Computed values

We ran r²SCAN+SOC on a Na atom occupying a Hf lattice site (site 2 of 2) in Hf2Zr2WC5 (space group R3m) (1/6 substitution) and found that its N(E) within ~0.4 eV of EF is 0.325 states/eV per atom.
When Sc5CuSe6S2 (space group R3m) is calculated with PBEsol, the effective mass of electrons is 0.61 m₀.
We ran PBEsol on a Zr atom occupying a Ta lattice site in TaNbMo2C2 (space group P3m1) (1/4 substitution) and found that its substitution energy is 0.0 eV.
When AcMnOTe2 (space group C2/m) is calculated with PBEsol (remark: not the ground state), the N(E) within ~0.4 eV of EF is 0.352 states/eV per atom, the spin polarization near the Fermi level is 33.43 % and the maximum site-projected spin moment is 3.694 Bohr magnetons.